Simulation summary

PBEsol ΔSCF on r2SCAN geometries gives F_i–Ti_Hf in monoclinic hafnium oxide (charge -1, atom: F with 3 Hf at 2.18 to 2.35 Å and 6 O at 2.26 to 2.59 Å, part of the defect) (remark: such values missed their lab check, which had only other elements) a core-level F 1s binding-energy shift (relative to F on O's site at charge +1) of -1.95 eV. PBEsol ΔSCF on r2SCAN+rVV10 geometries predicts that a C atom (in C12H29N3Ta; bonded to N and 3 C) of reacted Ta(NtBu)(NEt2)3 (split into C12H29N3Ta (on Si) and C4H10N (on Si)) on unpassivated silicon (100) in the p(2×2) tilted-dimer structure (adsorbate coverage of 0.42 per nm²) (remark: its lab check passed, but had no case like this; other products may be lower) has a core-level C 1s binding energy (from the vacuum level of the adsorbate-free surface, calibrated to one measured line) of 291.29 eV. PBEsol ΔSCF on r2SCAN geometries predicts that Mg on Ga's site next to interstitial Li in zinc-blende GaAs (F-43m) (charge 0, atom: As with 3 Ga at 2.45 to 2.46 Å, 1 Li at 2.48 Å and 1 Mg at 2.60 Å, 2.5 Å from the defect) (remark: such values missed their lab check; one k-point can split like atoms by about 0.3 eV) has a core-level As 3d binding-energy shift (relative to the perfect crystal) of -0.24 eV. RPBE//r2SCAN+rVV10 predicts that the reaction H(surface) + 1/2 Cl2(g) → Cl(surface) + 1/2 H2(g) on Cl-for-H exchanged 4H-SiC(0001) (1.0 per nm²) starting from one H on every top Si (in-plane supercell area: 0.98 nm2) (remark: r2SCAN+rVV10 missed its lab check on metals; on the hexagonally stacked one of this polytype's two terraces) has a mean reaction energy (from zero up to this coverage) of -1.53 eV. r2SCAN+rVV10//rev-vdW-DF2 predicts that the reaction AlCpCl2* → AlCpCl* + Cl* on Al/Cu-terminated θ-CuAl2(101) (remark: the same calculation in rev-vdW-DF2 missed its lab check) has an activation barrier from the adsorbed reactant of 0.10 eV and an energy of the transition state relative to the gas-phase reactant of -1.70 eV. HSE06 gives Sn_Ga–Li_Zn in IGZO (P2/m, monoclinic) (ordered cations, spin moment of 1 μB in the +1 charge state and 0 μB in the 0 charge state) (remark: the carrier changes its orbital on the way; from an extrapolated curve; such barriers missed their lab check, and real ones can be far lower) a Marcus capture barrier (electron capture at charge +1) of 0.72 eV, a classical capture barrier from the configuration-coordinate curves (hole capture at charge 0) of 0.15 eV and a Marcus capture barrier (hole capture at charge 0) of 0.17 eV. RPBE//rev-vdW-DF2 gives Ni(iPr-dad)2 adsorbed on Ni/Si-terminated NiSi(111) precovered with 0.6 iPr-dad per nm² (1.54 nm² cell, iPr-dad: 1,4-diisopropyl-1,4-diazabutadiene) (remark: the same calculation in rev-vdW-DF2 missed its lab check on clean surfaces; the layer rearranges into a higher form than its reference, and a lower one may exist) an adsorption energy (negative if bound) of 2.07 eV and a change in adsorption energy from the clean surface (positive if weaker) of 1.18 eV. LAK on r2SCAN geometries predicts that an O atom (of a hydroxyl; neighbours Ga at 1.89 Å (which has 4 O), Zn at 2.07 Å (4 O); H at 0.968 Å; 0.97 Å from the defect) at interstitial H (charge -1; as a hydroxyl; nearest metals Ga at 2.4 Å, Zn at 2.6 Å, Zn at 2.7 Å, Zn at 3.1 Å and Ga at 3.2 Å) in amorphous Ga-Zn-O with Ga:Zn = 2:1 (remark: such values missed their lab check; a learned potential made the glass; metals trap two of the electrons) has a quadrupole coupling C_Q of ¹⁷O of -7.10 MHz and a field-gradient asymmetry η of 0.67. rev-vdW-DF2 predicts that atomic N adsorbed on Ru(0001) precovered with 1.3 dmbd per nm² (1.59 nm² cell, dmbd: 2,3-dimethylbutadiene) (remark: this method missed its lab check on clean surfaces) has a formation energy (against NH3(g) and H2(g)) of -0.42 eV. transition-state theory on HSE06-D3(BJ)//r2SCAN+rVV10 with a ωB97M-V cluster correction gives the etch step (*Ge)GeH2F + H(g) → *Ge• + GeH3F(g) (H• breaking the last Ge-Ge back bond) on Ge(111) capped by a monolayer of H, one on each topmost Ge (in-plane supercell area: 1.25 nm2) (remark: r2SCAN+rVV10 missed its lab check on barriers; semilocal DFT tends to lower or remove radicals' barriers) a log10 of the rate of crossing the barrier in s⁻¹ (from the gas at 1 Torr, per free site, 25 °C) of -0.4, a log10 of the rate of crossing the barrier in s⁻¹ (from the gas at 1 Torr, per free site, 250 °C) of 2.0 and a log10 of the rate of crossing the barrier in s⁻¹ (from the gas at 1 Torr, per free site, 600 °C) of 3.3. RPBE on r2SCAN+rVV10 geometries predicts that the short-circuited WN/wz-ZnO/WN heterostructure (W-terminated electrodes, all layers (0001)-oriented) (8 cation planes thick, NiAs-type WN strained to fit the film, single domain) (remark: the same calculation in HSE06 missed its lab check; an interface reacted; carriers spilled into the film in r2SCAN+rVV10, so barriers and fields reflect a pinned band edge, not the interface) has an electron barrier (interface that the polarization points away from) of 0.11 eV, an electron barrier (interface that the polarization points toward) of -1.35 eV, a hole barrier (interface that the polarization points away from) of 0.81 eV and a hole barrier (interface that the polarization points toward) of 2.27 eV. ωB97M-V//r2SCAN+rVV10 gives the reaction AlBr* + F* + SiBr4(g) → AlBr2* + SiFBr3(g) at a top Al atom (originally bonded to 3 F and 3 O) on fluorinated (0001)-oriented alpha-phase Al2O3, fluorine areal density 10.2×10¹⁴ cm⁻² (reconstructed surface, 1.37 nm² cell) (remark: not checked against measurements; the surface has many rebuilt forms, and lower ones may exist) a reaction energy of the ligand's uptake of -0.08 eV. RPBE//rev-vdW-DF2 predicts that the surface reaction Ta(CH3)3Cl2(a) → Ta(CH3)2Cl2(a) + CH3(a) on Si-terminated TaSi2(10-12) with Cl preadsorbed at 7.9 atoms nm⁻² (periodic surface cell of 1.53 square nanometres) (remark: the surface itself rearranges; counts from the reactant's rearranged layer; the top may be too high, as its layer is in a higher form than the reactant's; may include a further rebuilding of the surface; DFT didn't follow the whole path) has an energy of the transition state relative to the gas-phase reactant of 1.75 eV. optB88-vdW//rev-vdW-DF2 predicts that the reaction chd* → cyclo[CH2CHCHCHCHCH]* + H* on Ir(111) precovered with 1.9 (MeCp) per nm² (1.61 nm² cell, chd: 1,3-cyclohexadiene) (remark: the same calculation in rev-vdW-DF2 missed its lab check on clean surfaces' barriers; the clean surface's cell may differ in width) has an energy of the transition state less that on the clean surface, both relative to the gas of 0.48 eV. ωB97M-V/SMD//B3LYP-D4 gives the cleavage of the Si–Si bond in the Si cluster model SiH2(SiH3)-SiH3 by HF in water (extra explicit waters: 2, etchant: 1 M, mechanism: associative) (remark: this method missed its lab check; the change with temperature is unreliable) a Gibbs energy barrier at 80 °C (largest rise from the reactants or any minimum reached first) of 129.3 kJ/mol and a log10 of the Eyring rate per bond in s⁻¹ (80 °C, 1 mol/L of etchant) of -6.3. HSE06 predicts that Nb on Zr's site next to interstitial O in monoclinic ZrO2 (P21/c) (charge 0, spin 1/2, about C1 symmetry, nucleus: O with 2 O at 2.03 to 2.31 Å and 3 Zr at 2.12 to 2.36 Å, part of the defect and with the most spin) (remark: this charge is never the stable one) has a net p spin on the atom (in its PAW sphere) of 0.505 electrons. HSE06 on r2SCAN geometries gives an O atom (bonded to 1 Ga and 2 Zn; 2.82 Å from the defect) at an O vacancy holding one H (charge +1; as H on metal; the missing O was bonded to 2 Ga and 1 Zn; nearest metals Ga at 1.9 Å, Ga at 2.0 Å, Zn at 2.6 Å, Zn at 3.0 Å and Zn at 3.4 Å) in amorphous Ga-Zn-O with Ga:Zn = 1:5 (remark: such values missed their lab check; a learned potential made the glass) a quadrupole coupling C_Q of ¹⁷O of 5.51 MHz. DD-PBE0 on HSE06 geometries predicts that Os on Ga's site in zinc-blende GaP (F-43m) (charge 0, spin 1/2, about C3v symmetry, nucleus: Ga with 4 P at 2.36 Å, 7.78 Å from the atom with the most spin, mean of 3 alike) has a net spin on the atom (in its Voronoi cell) of 0.005 electrons. HSE06 gives H_i–Be_C in carbon (Fd-3m, cubic) (ground-state structure at each charge state q) a lowest principal value of the elastic dipole (positive if it expands the crystal) (charge -1, Fermi level at the valence band top) of 11.6 eV, a middle principal value of the elastic dipole (positive if it expands the crystal) (charge -1, Fermi level at the valence band top) of 18.5 eV and a highest principal value of the elastic dipole (positive if it expands the crystal) (charge -1, Fermi level at the valence band top) of 20.8 eV. DD-PBE0 on r2SCAN geometries predicts that one additional Mg atom in an H-free amorphous SiOC network with 9% C (total charge +2, EF halfway between the band edges, sample mean over cells with the metal at each cell's lowest-energy site) (remark: not checked against measurements; the glass is a bond-switching model) has a solution energy (against a free Mg atom) of -2.00 eV. RPBE//rev-vdW-DF2 gives the reaction Al(CH3CH(CH2)CH3)2(iPr-amd)* → Al(CH3CH(CH2)CH3)(iPr-amd)* + CH3CH(CH2)CH3* on Al-terminated Ni2Al3(10-11) (iPr-amd: N,N'-diisopropylacetamidinate) an energy of the transition state relative to the gas-phase reactant of 1.71 eV. ωB97X-D3(BJ) gives gaseous Cr(CO)5(PF3)⁻ (doublet, anion of: pentacarbonyl(trifluorophosphine)chromium) a largest C-Cr-P angle of 178 degrees. LAK with a full core hole on r2SCAN geometries gives an O atom (neighbours Ga at 1.87 Å (which has 4 O), Zn at 1.94 Å (4 O), In at 2.13 Å (5 O); 2.86 Å from the defect) at an O vacancy (charge +2; the missing O was bonded to 1 In and 2 Zn; nearest metals Zn at 1.9 Å, Zn at 2.2 Å, Zn at 2.6 Å, In at 3.0 Å and In at 3.4 Å) in amorphous InGaZnO_x (In/Ga/Zn molar ratio 1/1/4) (1 eV broadening, energies calibrated against the measured ZnO peak) (remark: not checked against measurements; a learned potential made the glass) a peak cross-section of the O K-edge absorption (1st of 3 peaks) of 1.00 Mb, a peak cross-section of the O K-edge absorption (2nd of 3 peaks) of 0.79 Mb and a peak cross-section of the O K-edge absorption (3rd of 3 peaks) of 0.46 Mb. DD-PBE0 on HSE06 geometries gives V_N–Ca_Ga in α-gallium nitride (charge state +1, total spin 1/2, point group approx. Cs) a net spin on all the Ca atoms of 0.13 electrons, a net spin on all the Ga atoms of 0.54 electrons and a net spin on all the N atoms of 0.33 electrons.